DFT results

We ran rev-vdW-DF2//r2SCAN+rVV10 on the etch step (*Ge)2(*SiF)SiF + HF(g) → (*Ge)(*SiF)SiF2 + *GeH (HF breaking the Si-Ge back bond; Ge in place of two of the site's Si neighbours) on F/Si(100)-(2×1) with F-Si-Si-F dimers (1.18 nm² cell) (remark: r2SCAN+rVV10 missed its lab check on barriers) and found that its ΔE‡ relative to the adsorbed reactants is 1.37 eV, its TS energy relative to isolated reactants is 1.03 eV and its reverse activation barrier is 1.58 eV.
When the reaction O-H* + GeCl4 → O-GeCl3* + HCl on methylated amorphous SiO₂ as a model for SiOCH, with 2.8 Si–CH₃ nm⁻² and 1.4 OH nm⁻² (1.45 nm² cell) is calculated with HSE06-D3(BJ)//r2SCAN+rVV10 (remark: r2SCAN+rVV10 missed its lab check on barriers; one patch of a glass that a learned potential made; the slab may have a lower form), the transition-state energy relative to the adsorbed state is 1.15 eV and the ETS relative to the separated reactants is 0.54 eV.